[r2SCAN+rVV10] bare TiN(100), C atom (bonded to 3 H and Si) of intact adsorbed SiMeCl3, coverage 0.86 per nm² (remark: at best metastable, as a reacted form is lower): bond length C-H = 1.09 Å, bond length C-Si = 1.88 Å, height above the adsorbate-free surface's top heavy atom = 2.9 Å
[transition-state theory on r2SCAN+rVV10] clean (111) surface of Cu, reaction NMe2* → MeN=CH2* + H* (ligand's decomposition on a metal; following HNMe2 → NMe2* + H), 0.88 nm² cell: log10 of the rate constant of crossing the barrier in s⁻¹ (100 °C) = 1.7, log10 of the rate constant of crossing the barrier in s⁻¹ (200 °C) = 4.2, log10 of the rate constant of crossing the barrier in s⁻¹ (300 °C) = 5.9, log10 of the rate constant of crossing the barrier in s⁻¹ (400 °C) = 7.0
[TASK on r2SCAN geometries] diamond (Fd-3m) with 1.56% of the C atoms replaced by As (2.8×10²¹ cm⁻³), periodic array of neutral dopants, at the undoped r2SCAN lattice, no spin-orbit coupling (remark: the same calculation in HSE06 missed its lab check): computed change in the band gap (undoped host with as many electrons in jellium) = -0.019 eV, optical effective mass (undoped host with as many electrons in jellium) = 0.403 m_e, unscreened plasma energy (undoped host with as many electrons in jellium) = 3.08 eV
[r2SCAN with half a core hole] amorphous In-Ga-O with In:Ga = 2:1, O atom (neighbours Ga at 1.91 Å (which has 4 O), Ga at 1.97 Å (5 O), In at 2.23 Å (5 O), In at 2.26 Å (5 O); 2.9 Å from the defect) at an O vacancy (charge +2; the missing O was bonded to 2 In and 1 Ga; nearest metals Ga at 1.8 Å, In at 2.5 Å, In at 2.6 Å, In at 2.9 Å and In at 3.4 Å), 1 eV broadening, energy scale calibrated to ZnO's measured peak (remark: not checked against measurements; a learned potential made the glass; includes a lasting rearrangement of the glass): peak cross-section of the O K-edge absorption (1st of 4 peaks) = 1.42 Mb, peak cross-section of the O K-edge absorption (2nd of 4 peaks) = 0.78 Mb, peak cross-section of the O K-edge absorption (3rd of 4 peaks) = 0.75 Mb, peak cross-section of the O K-edge absorption (4th of 4 peaks) = 0.55 Mb
[r2SCAN+rVV10] amorphous SiO2 with 4.1 OH per nm², loss peak (mostly the O-H stretch of weakly hydrogen-bonded OH bonded to Si) in the infrared difference spectrum (after less before, reacting groups only, field normal to the surface, 20 cm-1 line width) of the step O-H* + O-HfI3* → (O)2HfI2* + HI (earlier: HfI4 binds at O-H and loses I as HI), 1.5 nm² cell (remark: such values missed their lab check in r2SCAN+rVV10; one small patch, and a learned potential made the glass; the product may have lower forms): harmonic wavenumber = 3652 cm-1
[RPBE] MoPt2-type WPt2: lattice constant a = 2.8081 Å, lattice constant b = 3.9936 Å, lattice constant c = 8.3959 Å
[DFT-HSE06] AlN (aluminum nitride), substitutional O impurity at the N site paired with a substitutional Sc impurity at the Al site, in its lowest form at each charge (remark: not checked against measurements): change in formation energy at a hydrostatic volume change of -1.5% (charge 0) = 151 meV, change in formation energy at a hydrostatic volume change of +1.5% (charge 0) = -149 meV, change in formation energy at -2% biaxial strain in the (001) plane (charge 0) = 313 meV, change in formation energy at +2% biaxial strain in the (001) plane (charge 0) = -370 meV, change in formation energy at -1% strain under uniaxial stress along [100] in the most favourable orientation (charge 0) = 50 meV, change in formation energy at +1% strain under uniaxial stress along [100] in the most favourable orientation (charge 0) = -72 meV
[LAK on r2SCAN geometries] amorphous In-Zn-O with In:Zn = 2:1, O atom (bonded to 4 In; 3.86 Å from the defect) at interstitial H (charge -1; as a hydroxyl; nearest metals Zn at 2.4 Å, In at 2.6 Å, In at 2.7 Å, Zn at 2.8 Å and In at 2.9 Å) (remark: such values missed their lab check; a learned potential made the glass; it may ionize in a larger cell; metals trap two of the electrons, and in HSE06 such forms are almost never as stable as charge +1; includes a lasting rearrangement of the glass): quadrupole coupling C_Q of ¹⁷O = -2.64 MHz
[r2SCAN+rVV10//rev-vdW-DF2] atomic Zr adsorbed on Al-terminated D023-ZrAl3(110) (remark: the same calculation in rev-vdW-DF2 missed its lab check): formation energy (against Zr(s)) = 0.43 eV
[r2SCAN+rVV10] Nb_6 on the Ru(0001) surface with θ_H = 1 ML in fcc hollows, lowest heaped or upright form: shortest Nb-Nb distance within the cluster = 2.54 Å, shortest distance to a surface H atom = 1.82 Å, net Bader charge on the cluster = 2.97 e, net Hirshfeld spin moment on the cluster = 0.0 μB, adhesion energy against the free cluster frozen in this shape (positive if bound) = 14.56 eV
[DFT-r2SCAN] Be-substituted InSb (F-43m, 1.56% Be occupancy on the In site, 2.3×10²⁰ cm⁻³), periodic array of neutral dopants, at the undoped r2SCAN+rVV10 lattice, no spin-orbit coupling (remark: the same calculation in HSE06 missed its lab check): rise of the absorption edge (undoped host with as many holes in rigid bands) = 0.257 eV, optical effective mass (undoped host with as many holes in rigid bands) = 0.364 m_e, unscreened plasma energy (undoped host with as many holes in rigid bands) = 0.924 eV
[HSE06-D3//r2SCAN+rVV10] EtCOOH adsorbed on bare monoclinic ZrO2(-111), coverage 0.75 per nm², intact (remark: at best metastable, as a reacted form is lower in r2SCAN+rVV10; a bond of the surface opens): adsorption energy (negative if bound) = -2.02 eV
[binary-encounter-Bethe (BEB) theory on G0W0 levels//ωB97X-D3(BJ)] gaseous GeCl(NMe2), name: chloro(dimethylamido)germanium (remark: not checked against measurements): total electron-impact ionization cross section at 10 eV = 0.150 Å², total electron-impact ionization cross section at 12 eV = 0.933 Å², total electron-impact ionization cross section at 15 eV = 2.82 Å², total electron-impact ionization cross section at 20 eV = 6.45 Å², total electron-impact ionization cross section at 30 eV = 11.4 Å², total electron-impact ionization cross section at 50 eV = 15.1 Å²
[DFT-r2SCAN] diffusion of boron along the Σ3 (112)[1-10] symmetrical tilt grain boundary in body-centered cubic tungsten (remark: this method missed its lab check): segregation energy from its most stable site in bulk W (negative if bound) = -1.69 eV
[harmonic transition-state theory on rev-vdW-DF2] the reaction Al(iPr-amd)* → Al* + iPr-amd* on Al/Cu-terminated θ-CuAl2(101), iPr-amd: N,N'-diisopropylacetamidinate (remark: this method missed its lab check on barriers; the saddle has no imaginary mode on a rigid slab; the surface itself rearranges): log10 of the forward rate constant in s⁻¹ (200 °C) = 5.9, log10 of the forward rate constant in s⁻¹ (300 °C) = 6.9, log10 of the forward rate constant in s⁻¹ (400 °C) = 7.6, log10 of the backward rate constant in s⁻¹ (300 °C, per site at unit coverages) = 8.3
[DFT-r2SCAN] a-InGaZnO (In:Ga:Zn = 5:1:6), Zn atom (bonded to 4 O and 1 H; to 4 O without the defect; 1.77 Å from the defect) at two interstitial H from a split H2 (charge 0; as one H on metal and a hydroxyl; the metals nearest to either H are Zn at 1.7 Å, Zn at 1.8 Å, In at 2.7 Å, Zn at 2.7 Å and Zn at 2.7 Å) (remark: not checked against measurements; a learned potential made the glass; with the core hole its sign may differ): initial-state Zn 1s binding-energy shift (relative to its element's mean in the defect-free film) = 0.40 eV, initial-state Zn 1s binding-energy shift (relative to the same atom without the defect) = -0.01 eV
[DFT-PBEsol] perovskite BaTiO3 with 1 Zn for Ti and 2 La for Ba in 8 formula units, lowest arrangement found, stress-free, space group Cm, pseudocubic axes a ≤ b ≤ c (remark: not checked against measurements): lattice constant a = 3.946 Å, lattice constant b = 3.986 Å, lattice constant c = 3.986 Å, volume per formula unit = 62.69 Å³, mean bond angle at the anions that join octahedra = 172.5 degrees, largest deviation of a cell angle from 90° = 0.4 degrees
[DFT-r2SCAN] TiO2 (titanium oxide) (space group I41/amd, no. 141), anatase structure, in shear on (001) along [010], other stresses relaxed (remark: past the first instability in r2SCAN): strain energy (at 21% shear strain) = 59.1 meV/atom, strain energy (at 24.5% shear strain) = 74.3 meV/atom, strain energy (at 26.2% shear strain) = 82.0 meV/atom, strain energy (at 28% shear strain) = 89.0 meV/atom
[ωB97M-V/SMD//B3LYP-D4] [Si(OH)3(SiH2BH3)]⁻ + H2O → [SiH3(BH3)]⁻ + Si(OH)4 (in water), undissociated molecules at 1 mol/L in pure water, no explicit solvent (remark: checked against only a few measurements): Gibbs energy of reaction at 25 °C = -125.7 kJ/mol, electronic energy of reaction = -107.6 kJ/mol
[HSE06 on r2SCAN+rVV10 geometries] polar orthorhombic Hf0.5Zr0.5O2 (space group Pca2_1) with 12.5% of the cations replaced by La and 6.25% by W, stress-free, one quasi-random Hf13Zr13La4W2O64 cell, uniform polarization reversal through the tetragonal structure (remark: not checked against measurements): switching barrier = 4.9 meV per formula unit
[HSE06 on r2SCAN geometries] a-InGaZnO (In:Ga:Zn = 1:3:6), O atom (bonded to 1 In, 1 Ga and 2 Zn; 3.31 Å from the defect) at an O vacancy holding one H (charge -1; as H on metal; the missing O was bonded to 1 In, 1 Ga and 2 Zn; nearest metals Zn at 1.5 Å, Ga at 1.7 Å, Zn at 2.0 Å, In at 2.6 Å and Ga at 3.5 Å) (remark: such values missed their lab check; a learned potential made the glass; metals trap two of the electrons, and in HSE06 such forms are almost never as stable as charge +1): quadrupole coupling C_Q of ¹⁷O = -2.46 MHz
[HISS] O vacancy near the amorphous-Al2O3/bixbyite-In2O3(001) interface, 3.1 Å into the amorphous Al2O3 from interface 2, at a site bonded to 3 Al (remark: one site in one model; one charge is only metastable; not converged with the cell's size; a lower structure may be missing; the same calculation in HSE06 missed its lab check): transition level above valence band of bixbyite In2O3 (+2/+1) = 5.49 eV, transition level above valence band of bixbyite In2O3 (+2/0) = 4.78 eV
[G0W0@ωB97X-D3(BJ)//ωB97X-D3(BJ)] gaseous SnCl3(OSiMe3), name: trichloro(trimethylsiloxo)tin (remark: not checked against measurements): binding energy of occupied level 14 (counted from the highest, with levels of like energy grouped) = 23.2 eV, binding energy of occupied level 15 (counted from the highest, with levels of like energy grouped) = 25.2 eV, binding energy of occupied level 16 (counted from the highest, with levels of like energy grouped) = 25.9 eV, binding energy of occupied level 17 (counted from the highest, with levels of like energy grouped) = 30.0 eV
[DFT-r2SCAN] amorphous Ga-Zn oxide (Ga:Zn = 1:2), Zn atom (bonded to 4 O; 3.48 Å from the defect) at an O vacancy (charge 0; the missing O was bonded to 1 Ga and 2 Zn; nearest metals Zn at 1.6 Å, Zn at 1.6 Å, Ga at 1.6 Å, Zn at 3.3 Å and Zn at 3.4 Å) (remark: such values missed their lab check; a learned potential made the glass): quadrupole coupling C_Q of ⁶⁷Zn = 36.5 MHz, field-gradient asymmetry η = 0.72
[PBEsol on rescaled r2SCAN geometries] NiSi2 (nickel silicide) (space group Fm-3m, no. 225), oxygen trapped by the nickel vacancy, O next to 2 Si (remark: not checked against measurements): binding energy of interstitial O to the vacancy (positive if they attract, without zero-point energy) = 1.03 eV, binding energy of interstitial O to the vacancy (positive if they attract, with zero-point energy from r2SCAN) = 1.04 eV
[DFT-r2SCAN] ScN (scandium nitride) (space group Fm-3m, no. 225), in tension along [110], other stresses relaxed (remark: past the first instability in r2SCAN): strain energy (at 22.5% tensile strain) = 456.6 meV/atom, strain energy (at 25% tensile strain) = 535.1 meV/atom, strain energy (at 27.5% tensile strain) = 614.7 meV/atom, strain energy (at 30% tensile strain) = 694.9 meV/atom, strain energy (at 32.5% tensile strain) = 774.9 meV/atom, strain energy (at 35% tensile strain) = 854.4 meV/atom
[DFT-HSE06] BN (space group F-43m, no. 216), substitutional O impurity at the N site paired with a substitutional S impurity at the N site, in its lowest form at each charge (remark: the pair may not be bound; not checked against measurements): relaxation volume (charge +2, Fermi level at the valence band top) = 10.1 Å³, relaxation volume (charge +2, Fermi level at the conduction band bottom) = 11.1 Å³, slope of the formation energy with tensile biaxial strain in the (001) plane (charge +2, Fermi level at the valence band top, minimum over orientations) = -399 meV/%, slope of the formation energy with tensile biaxial strain in the (001) plane (charge +2, Fermi level at the valence band top, maximum over orientations) = -389 meV/%, slope of the formation energy with tensile strain under uniaxial stress along [110] (charge +2, Fermi level at the valence band top, minimum over orientations) = -209 meV/%, slope of the formation energy with tensile strain under uniaxial stress along [110] (charge +2, Fermi level at the valence band top, maximum over orientations) = -184 meV/%
[LAK with a full core hole on r2SCAN geometries] amorphous In-Ga-Zn oxide (In:Ga:Zn = 1:1:4), O atom (neighbours Ga at 1.81 Å (which has 4 O), Zn at 1.95 Å (4 O), Zn at 1.95 Å (4 O)), defect-free, quenched sample 5, 1 eV broadening, energy scale calibrated to ZnO's measured peak (remark: such values missed their lab check; a learned potential made the glass): onset of the O K-edge absorption (where the cross-section reaches 0.25 Mb) = 532.03 eV, centroid of the O K-edge absorption (over 528 to 548 eV) = 538.43 eV, peak energy of the O K-edge absorption (1st of 3 peaks) = 535.3 eV, peak energy of the O K-edge absorption (2nd of 3 peaks) = 539.8 eV, peak energy of the O K-edge absorption (3rd of 3 peaks) = 542.4 eV
[HSE06 on r2SCAN geometries] amorphous In-Ga-Zn oxide (In:Ga:Zn = 1:1:2), Zn atom (neighbours O at 1.93, 1.97 and 2.01 Å; H at 1.65 Å; nearest metal Zn at 2.77 Å; 1.65 Å from the defect) at interstitial H (charge -1; as H on metal; nearest metals Zn at 1.6 Å, Ga at 1.7 Å, Ga at 3.5 Å, In at 3.5 Å and In at 3.6 Å) (remark: such values missed their lab check; a learned potential made the glass; usually not the lowest form at this charge): quadrupole coupling C_Q of ⁶⁷Zn = 9.6 MHz, field-gradient asymmetry η = 0.47
[rev-vdW-DF2] a single Ga adatom on bare InP(110) (remark: the same calculation in r2SCAN+rVV10 missed its lab check on barriers): hopping diffusion barrier in the easiest direction = 0.164 eV, hopping diffusion barrier in the second easiest direction = 0.420 eV
[LAK on r2SCAN geometries] amorphous Ga-Zn-O with Ga:Zn = 5:1, Ga atom (bonded to 4 O; 3.98 Å from the defect) at interstitial H (charge -1; as a hydroxyl; nearest metals Zn at 2.3 Å, Ga at 2.3 Å, Ga at 2.4 Å, Ga at 2.7 Å and Ga at 3.0 Å) (remark: such values missed their lab check; a learned potential made the glass; metals trap two of the electrons; includes a lasting rearrangement of the glass): quadrupole coupling C_Q of ⁷¹Ga = -18.8 MHz
[harmonic transition-state theory on r2SCAN+rVV10//rev-vdW-DF2] dissociation of adsorbed AlH(CH3)2 into Al(CH3)2* and H* on the Al/Ni-terminated (110) surface of NiAl at an EtCp precoverage of 3.0 nm⁻², 1.64 nm² cell (remark: the same calculation in rev-vdW-DF2 missed its lab check on clean surfaces' barriers; the layer rearranges into a higher form than its reference, and a lower one may exist; any barrier to entering the layer is left out): log10 of the reaction probability per collision from the gas (300 °C, if the layer doesn't block it) = 0.0